Simulation summary

crystal	symmetry	case	expt.	theory	calculated smallest direct gap [eV]
berndtite (tin disulfide)	P-3m1	-	smallest direct gap = 2.88 eV (CdI2 type, single crystal, forbidden direct transitions, optical absorption)	GW (G0W0 from PBE)	2.632
Sr2Hf2O5Te	I422	at 4 GPa	-	r²SCAN	2.183